Calculated properties

| compound | symmetry | system | theory | remark | result |
|---|---|---|---|---|---|
| Ge–O bond cleavage in Ge(OH)₃-OSiH₃ (a cluster model of SiGe oxide) by HF in aqueous solution | - | 2 further explicit waters, etchant at 1 mol/L, associative path | ωB97M-V/SMD//B3LYP-D4 | this method missed its lab check; the change with temperature is unreliable | Gibbs energy of activation at 80 °C taken as the largest increase from the reactants or any preceding minimum 47.1 kJ/mol; lg(k/s⁻¹) per bond from Eyring theory at 80 °C and c(etchant) = 1 mol/L 5.9 |
| wurtzite AlN | - | gold at the aluminum position (Au_Al), neutral, 2 unpaired electrons, 1e20 defects/cm³, averaged over directions | r2SCAN + T-matrix and Boltzmann transport | this method missed its lab check; leaves out scattering by the defect's spin or reorientation; rough, as its electronic state depends on the k-points | κ_lat at 300 K with boundary scattering (L = 20 nm) 27.5 W/mK; κ_lat at 300 K with boundary scattering (L = 100 nm) 53.5 W/mK; κ_lat at 300 K with boundary scattering (L = 1000 nm) 75.0 W/mK |
| cleavage of hydrogen from surface-bound CH₂CHCH₂, with CH₂CHCH and H both staying adsorbed, on NiAl(100) terminated by aluminum | - | - | RPBE//rev-vdW-DF2 | - | transition-state energy relative to the adsorbed reactant 1.29 eV |
| a-InGaZnO (In:Ga:Zn = 2:1:3) | - | In atom (bonded to 6 O at 2.16 to 2.43 Å), defect-free, quenched sample 4 | HSE06 on r2SCAN geometries | such values missed their lab check, which had only other elements; a learned potential made the glass | ¹¹⁵In quadrupolar coupling constant C_Q 222 MHz |
| amorphous SiO₂ with a monoclinic HfO₂(001) overlayer | - | Si atom (bonded to 1 H at 1.48 Å and 4 O at 1.67 to 1.76 Å; bonded to the added H; 4.7 Å into the amorphous SiO2 from the interface) at interstitial H (charge -1; 4.7 Å into the amorphous SiO2 from the interface) in a stack | r2SCAN ΔSCF on HSE06 geometries | atoms' shifts narrowly missed their lab check; one small model of the interface; the frozen core made Si's shifts 12% too large in test molecules | Si 2p binding energy shift relative to the average inside the defect-free amorphous SiO₂ -2.48 eV |
| the reaction CH3OH* → CH3O* + H* on Ru(0001) precovered with 1.9 (Cp) per nm² | - | 1.59 nm² cell | harmonic transition-state theory on optB88-vdW//rev-vdW-DF2 | the same calculation in rev-vdW-DF2 missed its lab check on clean surfaces' barriers; any barrier to entering the layer is left out | log₁₀ of the reaction probability per gas-surface collision at 300 °C, without blocking by the layer -1.4 |
| α-Al₂O₃ | R-3c | mercury at the aluminum position (Hg_Al), net spin 1 μB at charge 0 and 0 μB at charge -1 | HISS | from an extrapolated curve; such barriers missed their lab check, and real ones can be far lower | classical barrier to hole trapping by the defect in charge state -1, from configuration-coordinate curves 0.23 eV |
| As₂Se₃ in the amorphous state | - | reaction As-Se + HF → As-F + H-Se of one molecule with one As-Se bond, at one 2.41 Å bond picked for a low transition state, with the attacked As bonded to 3 Se, and the leaving Se to 2 As at an angle of 89° to the bond | r2SCAN+rVV10 | this method missed its lab check on reaction energies; a learned potential made the glass | ΔEr with respect to the isolated gas molecule and the empty glass host (exothermic if < 0) 0.12 eV |
| am-HfO₂ with a surface F concentration of 6.7 at./nm² | - | Mo atom (bonded to 6 C) of intact adsorbed Mo(CO)6, coverage 0.84 per nm² | PBEsol ΔSCF on r2SCAN+rVV10 geometries | its lab check passed, but had no case like this; one small patch, and a learned potential made the glass; the surface is metastable, as it has a lower form; its calibration, in a metal, may not carry over; less sure for a transition metal in a compound | Mo 3d5/2 binding energy (referenced to the vacuum level of the adsorbate-free surface, calibrated to one measured line) 234.69 eV |
| MoCo2B4 | Immm | - | r2SCAN + SOC | not checked against measurements | ρλ along the a axis at constant λ 14.0 ×10⁻¹⁶ Ω m²; ρ₀λ product along b (constant mean free path approximation) 11.3 ×10⁻¹⁶ Ω m²; (ρ₀λ)_c, constant mean free path 22.4 ×10⁻¹⁶ Ω m²; direction-averaged ρ₀λ product (constant mean free path approximation) 14.7 ×10⁻¹⁶ Ω m² |
| hydroxylated rutile SnO₂(110) with terminal OH groups at 4.7 per nm² and bridging OH groups at 4.7 per nm² | - | surface O atom (bonded to Sn, and to Ti of the adsorbate; level with the adsorbate-free surface's top heavy atom) beside the adsorbed product of the step O-H* + TiCl4 → O-TiCl3* + HCl, coverage 0.78 per nm² | r2SCAN on r2SCAN+rVV10 geometries | the product may have lower forms | Bader charge on O in the ground state -1.11 e; Bader charge on O in the core-hole state, including the charge of the hole -0.70 e |
| elementary step AlCl₃* → AlCl₂* + Cl* on the Al/Sc-terminated Al₃Sc(111) surface precovered by 2.5 acac nm⁻² | - | 2.03 nm² cell, acac: acetylacetonate | RPBE//rev-vdW-DF2 | the layer rearranges into a higher form than its reference, and a lower one may exist; the barrier may be too high, as the path starts above the reactants' lowest state | transition-state energy relative to the adsorbed reactant 0.10 eV |